Computed values

| crystal | symmetry | case | functional | remark | result | experiment |
|---|---|---|---|---|---|---|
| hafnium vanadium tin oxide (HfVSn2O8) | Immm, No. 71 | - | PBEsol | - | formation energy -2.30 eV per atom | - |
| intermetallic ScCu5Sn2 | P4/mmm, No. 123 | neutral Sn vacancy (12-fold site), 32-atom host supercell | r²SCAN | doubtful: the cell isn't fully relaxed | D(E) averaged from about 0.4 eV below to about 0.4 eV above E_F 0.354 states/eV per atom | - |
| intermetallic HfTiNbMn3 | I4/mmm, No. 139 | - | PET-OMat-S (machine-learned potential) | - | Voigt–Reuss–Hill shear modulus 60.29 GPa; Hill Young's modulus E_H 160.9 GPa; maximum zone-centre vibrational frequency of the computational cell 253.1 cm^-1; E_mix (ref. Ti2NbMn3 and Hf2NbMn3, both P4/mmm) 13.48 meV/atom; ν (Hill average) 0.334; polycrystalline longitudinal sound velocity 5.121 km/s | - |
| intermetallic SrMgZn | P4/nmm, No. 129 | - | HSE03 | - | theoretical E_gap 0.00 eV | - |
| vanadium gallium nitride (V3Ga2N) | P4132, No. 213 | P-on-N substitution, 1 out of 4 | PBEsol | - | D(E) averaged from about 0.4 eV below to about 0.4 eV above E_F 0.663 states/eV per atom | - |
| intermetallic Mo3ScCo8 | P1, No. 1 | near configuration | r²SCAN | doubtful | D(E) averaged from about 0.4 eV below to about 0.4 eV above E_F 0.851 states/eV per atom; spin polarisation of the electronic states near the Fermi level -0.24 %; net magnetic moment of the simulation cell (spin only) 9.72 μB; largest local spin magnetic moment μ_spin 1.470 μB | - |
| Ca2IrInN | P4/mmm | Pt substituting for Ir, 1 in 6 | r²SCAN | - | lattice parameter a 5.111 Å; lattice parameter c 3.819 Å; mean distance between the dopant and its 2 nearest neighbours 1.965 Å; relative change in mean atomic volume 0.225 % | - |
| iron germanide (Fe4Ge) | I4/m, No. 87 | - | r²SCAN | doubtful: it includes the strain energy of another functional's geometry | formation energy -0.01 eV per atom | - |
| Ga6Te5Se | - | Ge-on-Ga substitution (site 2 of 6) in a sheet, 1 out of 18 | r²SCAN | - | lattice parameter a 4.099 Å; b-axis lattice constant 23.33 Å; vertical height h between the lowest and highest atoms 5.244 Å; mean distance between the dopant and its 4 nearest neighbours 2.604 Å; ΔA_atom/A_atom 0.995 % | - |
| SnGeBi2Te5 | R3m, No. 160 | - | HISS | - | theoretical largest gap near E_F 0.501 eV; theoretical highest occupied to lowest unoccupied eigenvalue gap 0.501 eV | - |
| zircon (ZrSiO4) | - | Pd-on-Si substitution, 1 out of 6 | HSE06 | doubtful: it includes the strain energy of another functional's geometry | ΔE_sub 11.46 eV | - |
| intermetallic Fe3Ir | R-3m, No. 166 | - | PBEsol | - | D(E) averaged from about 0.2 eV below to about 0.2 eV above E_F 0.795 states/eV per atom; average Fermi velocity 3.744 10⁵ m/s; spin polarisation of the electronic states near the Fermi level 1.53 %; Voigt–Reuss–Hill shear modulus 93.08 GPa; Hill Young's modulus E_H 245.3 GPa; C11 389.6 GPa | - |
| ordered Sn0.1Ge0.9 | I-4m2, No. 119 | Bi-on-Sn substitution, 1 out of 5 | r²SCAN | - | D(E) averaged from about 0.4 eV below to about 0.4 eV above E_F 0.144 states/eV per atom | - |
| TbCu4In | F-43m | Ag substituting for Cu, 1 in 16 | SevenNet-l3i5 (machine-learned potential) | - | ΔE_sub 0.26 eV | - |
| YScO3 | Pnma | (001) surface, 5.4 Å film | HSE06 | - | theoretical E_gap 4.69 eV | YScO3 (phase not stated): band gap = 5.8 eV (film, co-sputtered on Ge) |
| PtSSe | C2/m, No. 12 | sheet, number of layers: 2 | HSE06+D3 | - | theoretical smallest valence-to-conduction band gap at the same k-point 1.865 eV | - |